DFT results

formula & symmetry & case & functional & remark & result \\
\hline
SrMg6Al2 & P4/mmm & - & r²SCAN & - & lattice constant a 4.616 Å; lattice constant c 10.28 Å \\
Y$_2$Ga$_2$S & No. 12 & - & PBEsol & - & density of states within about 0.4 eV of the Fermi level 0.243 states/eV per atom \\
Pd$_2$InO$_4$ & No. 88 & - & r2SCAN+SOC & - & density of states within about 0.4 eV of the Fermi level 0.309 states/eV per atom \\
VFeP & Pnma & - & rSCAN & - & theoretical band gap 0.0 eV \\
(11$\bar{2}$0) Mg$_2$Pb$_3$S$_4$Se surface & No. 166 & d$_{slab}$ = 6.0 Å & optPBE-vdW & - & theoretical smallest direct gap 0.350 eV \\
BaCo$_2$F$_6$ & No. 162 & iron-for-cobalt substitution (Fe$_{\mathrm{Co}}$), site fraction 1/6 & r²SCAN & - & change in volume per atom 0.244 % \\
Pb$_3$SnS$_4$ & No. 11 & antimony-for-lead substitution (Sb$_{\mathrm{Pb}}$) (site 2 of 3), site fraction 1/12 & r2SCAN+rVV10 & - & substitution energy 1.6 eV \\
Ni$_4$ZnO$_5$ & No. 12 & - & r2SCAN+rVV10 & not the ground state & largest spin moment on one atom 1.690 μB \\
CaCo$_3$B$_2$ & No. 191 & - & LDA & - & density of states within about 0.4 eV of the Fermi level 0.521 states/eV per atom \\
(110) CoGa$_2$Al$_6$ surface & No. 71 & d$_{slab}$ = 13.5 Å & OFR2 & - & work function 4.2 eV \\
Mo$_2$AsS$_2$ & No. 11 & - & r²SCAN & - & lattice constant a 6.324 Å; lattice constant b 3.200 Å; lattice constant c 8.763 Å; density 6.369 g/cm³; mean distance to the nearest neighbour 2.419 Å; β of the conventional cell 103.3 ° \\
CuAgZnSnS4 & I-4 & - & r²SCAN & - & density 4.712 g/cm³; mean distance to the nearest neighbour 2.349 Å; lattice constant a 5.504 Å; lattice constant c 11.26 Å; mean distance from Cu to its 4 nearest neighbours 2.294 Å; mean distance from Ag to its 4 nearest neighbours 2.523 Å \\
Bi$_2$PoSe$_2$ & No. 160 & free-standing 2D crystal, 1L nanosheet & HSE06+D3(BJ) & doubtful: it includes the strain energy of another functional's geometry & formation energy -0.2 eV per atom \\
HfRh2Cu & P4/mmm & neutral Hf-on-Cu antisite, 32-atom cell, from the pure elements & r²SCAN & - & formation energy -1.3 eV \\
L12 TiPd$_3$ & - & - & OFR2 & doubtful: the average over energy may be far from the value at the Fermi level itself, and can even change the other way & density of states within about 0.4 eV of the Fermi level 0.764 states/eV per atom \\
Ga3AlN2As2 & Cm & neutral As-on-Ga antisite (site 2 of 3), 32-atom cell & PBEsol & - & density of states within about 0.4 eV of the Fermi level 0.125 states/eV per atom \\
CrCl$_2$I & No. 63 & - & HSE06 & not the ground state & theoretical band gap 1.8 eV \\
Hf$_2$MoFe$_3$ & No. 166 & tungsten-for-molybdenum substitution (W$_{\mathrm{Mo}}$), site fraction 1/4 & PBEsol+DMFT & not the ground state & largest lasting moment of a d shell in the paramagnet 0.441 μB; largest instantaneous moment of a d shell 1.838 μB \\
CoPdSb2 & P-3m1 & (10-10) surface, 13.7 Å film & r²SCAN & - & mean distance to the nearest neighbour 2.557 Å; distance between the film's outermost nuclei 12.40 Å; shortest distance between two atoms 2.469 Å \\
ScInAl6N8 & P3m1 & neutral Al vacancy (site 3 of 6), 48-atom cell & PBEsol & - & net spin moment of the cell 2.945 μB; largest spin moment on one atom 0.520 μB \\
V$_2$Ru$_3$Ir$_3$ & No. 187 & neutral iridium on the vanadium site (Ir$_{\mathrm{V}}$) (site 2 of 2), 24-atom supercell, referenced to the pure elements & PBEsol & - & formation energy 0.4 eV \\
(100) YScCr$_2$O$_8$ surface & No. 119 & d$_{slab}$ = 10.4 Å & HSE06 & - & magnetic moment 0.2 μB per atom \\
(101) Ca$_4$InSb surface & No. 123 & d$_{slab}$ = 17.2 Å & r2SCAN+SOC & - & ionization energy 2.4 eV \\
HfZrTi$_2$Cu$_4$Si$_8$ & No. 107 & - & LDA & - & density of states within about 0.4 eV of the Fermi level 0.405 states/eV per atom \\
(010) In$_3$BiTe surface & No. 11 & d$_{slab}$ = 9.4 Å & TASK & - & work function 3.7 eV \\
AuAgIn & - & (001) film, about 9 Å thick & HSE06 & - & density of states within about 0.2 eV of the Fermi level 0.228 states/eV per atom \\
HfZrSSe$_3$ & No. 164 & neutral sulfur on the selenium site (S$_{\mathrm{Se}}$) (site 3 of 3), periodic cell with 48 atoms & HSE06+D3(BJ) & - & theoretical widest gap near the Fermi level 0.974 eV; theoretical gap between filled and empty levels 0.974 eV \\
Sc4NS & C2/m & - & LDA & - & theoretical band gap 0.0 eV \\
cubic hafnium(IV) nitride & No. 220 & erbium-for-hafnium substitution (Er$_{\mathrm{Hf}}$), site fraction 1/12 & PBEsol & - & lattice constant a 6.676 Å; mean distance from the doped site to its 8 nearest neighbours 2.366 Å; change in volume per atom 1.121 % \\
Cs2AgCl7 & I4/mmm & - & PET-OMat-S (machine-learned potential) & - & formation energy -1.2 eV per atom \\
(10$\bar{1}$0) Ba$_2$Pt$_2$Al surface & No. 166 & d$_{slab}$ = 5.0 Å & SCAN+rVV10 & doubtful: it includes the strain energy of another functional's geometry & surface energy 0.9 J/m² \\
Y$_2$PtGa$_2$ & No. 12 & - & r²SCAN & - & shortest distance between two atoms 2.531 Å \\